{"formula": "Zn6NSbBi2", "sg": "Fm-3m", "xc": "PBEsol+D3(BJ)", "calculated band gap [eV]": 0.00}
{"formula": "Pt2CuGa", "sg": "No. 123", "xc": "DFT-HSE06", "formation energy [eV/atom]": -0.63}
{"formula": "Ti2AuAg", "sg": "No. 51", "xc": "DFT (LDA)", "density of states within about 0.2 eV of the Fermi level [states/eV per atom]": 0.586}
{"formula": "Fe5Co2Ni", "sg": "No. 139", "case": "(001) in-plane biaxial strain of +2%", "xc": "DFT-r2SCAN", "remark": "doubtful", "energy relative to the unstrained cell [meV/atom]": 7.220}
{"formula": "NaBe2Zn2P3", "sg": "No. 160", "case": "R3m ordering, 67% unlike pairs", "xc": "PBE0-1/3", "calculated band gap [eV]": 2.25}
{"formula": "CoMnNi4", "sg": "No. 6", "case": "cell parameters taken from CoPtNi4", "xc": "DFT-r2SCAN", "magnetic moment [μB/atom]": 1.41}
{"formula": "ZrMnZn3Hg", "sg": "No. 160", "case": "+1.6% uniaxial deformation along [0001]", "xc": "DFT-HSE06", "calculated band gap [eV]": 0.00}
{"formula": "Mg2FeIr4Ge3", "sg": "P-4m2", "xc": "PET-OMat-S (machine-learned potential)", "elastic constant C44 [GPa]": 24.23, "Poisson's ratio (Hill average)": 0.424}
{"formula": "Ba2AlTaO6 (barium aluminum tantalate)", "sg": "No. 225", "xc": "DFT-PBEsol", "lowest optical phonon at the zone centre (negative if imaginary) [cm⁻¹]": 135.2}
{"formula": "ZrPo", "sg": "No. 194", "case": "+1% uniaxial deformation along [1-100]", "xc": "DFT-HSE06", "calculated band gap [eV]": 0.00}
{"formula": "TiGe3", "sg": "No. 63", "xc": "DFT-r2SCAN", "volume [Å³/atom]": 16.8}
{"formula": "C5H8NO3PSe", "sg": "P21/c", "xc": "HSE06+D3", "mean distance from the Se site to its 2 nearest neighbours [Å]": 2.179}
{"formula": "ordered BaMg0.75Zn0.25", "sg": "No. 123", "case": "(001) in-plane biaxial strain of +2.4%", "xc": "DFT-r2SCAN", "lattice constant a [Å]": 4.352, "lattice constant c [Å]": 17.10, "density [g/cm³]": 3.526, "mean distance to the nearest neighbour [Å]": 3.720, "shortest distance from Zn to its first shell of neighbours [Å]": 3.628, "longest distance from Zn to its first shell of neighbours [Å]": 3.628}
{"formula": "Co2NiIn", "sg": "No. 123", "xc": "DFT-r2SCAN", "remark": "without LO-TO splitting", "highest zone-center phonon [cm-1]": 258}
{"formula": "MnNi2", "sg": "P21/m", "xc": "HSE12s", "remark": "doubtful: the cells may be in different spin or electronic states, so their differences needn't come from the stated change", "magnetic moment [μB/atom]": 0.50}
{"formula": "Mg2Al", "sg": "No. 11", "xc": "DFT-r2SCAN", "density [g/cm³]": 2.055, "mean distance to the nearest neighbour [Å]": 2.885, "lattice constant a [Å]": 5.079, "lattice constant b [Å]": 3.084, "lattice constant c [Å]": 7.965, "β of the conventional cell [°]": 101.7}
{"formula": "Ta6C", "sg": "No. 162", "xc": "DFT-HSE06", "volume [Å³/atom]": 16.7}
{"formula": "Nb2Cr3Mo4", "sg": "No. 164", "xc": "HISS", "volume [Å³/atom]": 14.5}
{"formula": "Hf2Ti4NiSb", "sg": "No. 6", "case": "(100) in-plane biaxial strain of +1.6%", "xc": "HSE12s", "calculated band gap [eV]": 0.00}
{"formula": "Ba2YAgO4", "sg": "No. 123", "xc": "DFT-HSE06", "density [g/cm³]": 5.528, "mean distance to the nearest neighbour [Å]": 2.275, "lattice constant a [Å]": 4.325, "lattice constant c [Å]": 8.597, "mean distance from the Y site to its 6 nearest neighbours [Å]": 2.206}
{"formula": "orthorhombic SrCuO2", "case": "+2% uniaxial deformation along [010]", "xc": "HISS", "largest spin moment on one atom [μB]": 0.770, "energy relative to the unstrained cell [meV/atom]": 2.376, "uniaxial stress, positive in tension [GPa]": 2.748}
{"formula": "CaLu2ZrO6", "sg": "No. 146", "xc": "B1WC", "calculated band gap [eV]": 5.94}
{"formula": "Ba2Ni3P3", "sg": "Immm", "xc": "DFT-PBEsol", "formation energy [eV/atom]": -0.73}
{"formula": "Ag2MoBr6", "sg": "No. 148", "case": "+1% uniaxial deformation along [11-20]", "xc": "PBEsol+DMFT", "largest lasting moment of a d shell in the paramagnet [μB]": 2.191, "largest instantaneous moment of a d shell [μB]": 2.619}
{"formula": "PtPd3Ge2Si2", "sg": "P4mm", "xc": "PET-OMat-S (machine-learned potential)", "shear modulus (Hill average) [GPa]": 38.67, "Young's modulus (Hill average) [GPa]": 106.0, "elastic constant C11 [GPa]": 150.0, "elastic constant C12 [GPa]": 133.2, "elastic constant C13 [GPa]": 112.3, "elastic constant C33 [GPa]": 221.2}
{"formula": "AgCu", "sg": "No. 123", "xc": "DFT (LDA)", "density of states within about 0.2 eV of the Fermi level [states/eV per atom]": 0.278, "mean Fermi velocity [10⁵ m/s]": 10.18}
{"formula": "BaSrHfS4", "sg": "No. 65", "case": "(001) in-plane biaxial strain of -0.5%", "xc": "DFT-r2SCAN", "remark": "doubtful", "electron effective mass [m_e]": 0.27}
{"formula": "Pd5SnP", "sg": "No. 123", "xc": "PBEsol+DMFT", "largest lasting moment of a d shell in the paramagnet [μB]": 0.018, "largest instantaneous moment of a d shell [μB]": 0.738, "mass enhancement of the quasiparticles": 1.032}
{"formula": "Sr2Au2InGa5", "sg": "C2", "case": "on the lattice of Sr2Zn2InGa5", "xc": "DFT-r2SCAN", "mean distance to the nearest neighbour [Å]": 2.728, "mean distance from the Au site to its 5 nearest neighbours [Å]": 2.628}
{"formula": "Fr2TiH6", "sg": "No. 164", "case": "cell parameters taken from Fr2HfH6", "xc": "PET-MAD-S 1.6+D3(BJ) (machine-learned potential)", "bulk modulus [GPa]": 6}
{"formula": "CoNi3Au2Sn8", "sg": "Pm", "case": "on the lattice of CoPd3Au2Sn8", "xc": "DFT-PBEsol", "density of states within about 0.4 eV of the Fermi level [states/eV per atom]": 0.458}
{"formula": "Au3TeO3F3", "sg": "No. 146", "xc": "DFT-PBEsol", "volume [Å³/atom]": 16.6}